Computed values

According to r2SCAN meta-GGA, Pb2HfSnO6 (space group P4/mmm) (at 10 GPa) has a me* of 0.29 mₑ.
At the PET-OMAD-S (machine-learned potential) level, Nb₃CB₂ (space group Amm2) shows an atomic volume of 11.9 Å^3/atom.
According to DFT (PBEsol), In₂GaPAs₂ (space group Imm2) has a formation energy per atom of -0.22 eV atom⁻¹.
At the PET-OMat-S (machine-learned potential) level, CeIrAs (space group P63/mmc) shows a frequency of the lowest Γ-point optical mode (negative values denote imaginary frequencies) of -28.53 cm-1.
According to HSE06@PBE, InGa₂P₃ (space group Imm2) (P = 4 GPa) has a calculated minimum direct energy gap of 2.414 eV.
At the DFT (PBEsol) level, PtCo₂Si₆ (space group Immm) shows an electronic DOS in a window of about ±0.2 eV centered on the Fermi energy of 0.302 states/eV per atom.
According to rev-vdW-DF2, GeSn₅N₈ (space group F-43m) has a calculated minimum direct energy gap of 0.356 eV.
According to PBE+D3(BJ), InGaBi2 (space group P3m1) has an atomic volume of 35.0 Å^3/atom.
According to PET-OMAD-S (machine-learned potential), a free-standing 2D crystal of Ni₂SeTe (uniaxial Δa/a0 = +1.2%, with a the shortest lattice vector) has a strain energy of 0.159 meV atom⁻¹ and a uniaxial stress (tension positive) of 0.222 N/m.
At the DFT (PBE) level, Pd₅SiSn (space group R3m) (P = 4 GPa) shows a ρ_calc of 10.14 g/cm^3, a mean nearest-neighbour distance of 2.533 Å, a d_min(Si–first shell) of 2.315 Å, a maximum distance from Si to its first-shell neighbors of 2.714 Å and a ΔV/V0 of -5.718 %.
According to SCAN, Sn₄C₃Ge (space group P3m1) (P = 4 GPa) has a calculated bandgap of 0.00 eV.
At the DFT (PBE) level, BaSrTi2O6 (space group Fm-3m) (-0.8% uniaxial strain along [001]) shows a ρ_calc of 5.489 g/cm^3, a mean nearest-neighbour distance of 2.151 Å, a d_min(O–first shell) of 1.976 Å, a maximum distance from O to its first-shell neighbors of 1.997 Å and an average transverse strain of 0.206 %.